AM05 run on hcp Y (No. 194), +1.5% biaxial strain in the (0001) plane, other dimensions held (remark: without LO-TO splitting) finished: top optical phonon = 156 cm-1
LDA run on AlNbO₄ (No. 15) (remark: without LO-TO splitting) finished: top optical phonon = 799 cm-1